Simulation summary

Ba4PCl5 (#71) by vdW-DF-C09 → directional harmonic mean hole mass ⟨1/m_h*⟩⁻¹ 2.258 m0
Mn3Hg3Se4Te2 (#156) by MACE-MPA-0 (machine-learned potential) (remark: not the ground state) → formation energy per atom -0.25 eV atom⁻¹
Tl2MgSe4 (#166) by HSE06+D3(BJ) → theoretical lowest direct band-gap energy E_dir 0.716 eV
LuNaPo2 (#166), uniaxial [11-20] strain of +1.6% by PET-MAD-S 1.6 (machine-learned potential) → cell volume per atom 32.6 Å³/atom
CuNiSrSi (#160) by HSE → near-Fermi-level density of states (DOS, window half-width ≈ 0.2 eV) 0.349 states/eV per atom, average electron speed at the Fermi level 6.965 10⁵ m/s
TiV2SiC4 (#156) by MS-PBEl → theoretical E_g 0.00 eV
MnSn2Te4 (#12) by r²SCAN+rVV10 (remark: doubtful: it includes the strain energy of another functional's geometry) → formation energy per atom -0.29 eV atom⁻¹
ZnTl2Cl2 (I4/mmm), on the lattice of HgTl2Cl2 by r²SCAN (remark: without LO-TO splitting) → highest-frequency Γ mode without LO–TO splitting 142 cm⁻¹
CuMo3 (#65) by GGA-PBEsol → near-Fermi-level density of states (DOS, window half-width ≈ 0.2 eV) 0.597 states/eV per atom, average electron speed at the Fermi level 6.132 10⁵ m/s, polycrystalline shear modulus in the Voigt-Reuss-Hill approximation 88.79 GPa, Hill-averaged Young's modulus 237.4 GPa, Poisson's ratio (Voigt–Reuss–Hill average) 0.337, longitudinal acoustic velocity (polycrystalline average) 5.987 km/s
Sr3BaS4 (#123) by DFT-LDA (remark: without LO-TO splitting) → highest-frequency Γ mode without LO–TO splitting 259 cm⁻¹
Ag4TeS7 (#1), +3.6% (001) biaxial strain, out-of-plane dimension fixed by HSE → theoretical lowest direct band-gap energy E_dir 2.469 eV
Cu4Zn4As3P (#107) by r²SCAN → near-Fermi-level density of states (DOS, window half-width ≈ 0.4 eV) 0.226 states/eV per atom